[r2SCAN on r2SCAN+rVV10 geometries] bare Ge(100), with buckled dimers (p(2×2)), C atom (bonded to 2 C and F; one of 2 alike) of intact adsorbed hexafluorobutadiene, coverage 0.78 per nm² (remark: less sure, as electrons probably drifted into a level that the hole pulls down): Q_Bader of C (final state, incl. core-hole charge) = -0.52 e, adsorbate Bader electron gain in the core-hole state (overstates charge transfer) = 0.41
[r2SCAN meta-GGA] aluminium nitride, complex of a N interstitial and a N interstitial (N_i–N_i), charge -1, C1 symmetry, local vibrational mode: the 2nd highest of 3 found about its light atoms, mainly a stretch of N-N (remark: the defect has a further local mode, which wasn't calculated): harmonic vibrational wavenumber = 1119 1/cm, ω_harm (¹⁴N → ¹⁵N at both defect N sites) = 1100 1/cm, ω_harm (¹⁴N → ¹⁵N at an N 1.44 Å from the defect N) = 1105 1/cm